Calculated properties

Within PBE0, sulvanite-type Cu3TaSe4 (P-43m) (+2.4% uniaxial strain along [111], other dimensions held) is found to have a computed minimum vertical band gap of 3.745 eV. Within DFT (PBE), LiNbO3-type MgSiO3 ((0001) in-plane biaxial strain of -1.2%) is found to have a computed minimum vertical band gap of 5.319 eV. In the lab, unstrained MgSiO3 (enstatite, Pbca) shows a band gap of 8.8 eV (300 K, normal-incidence specular reflectance).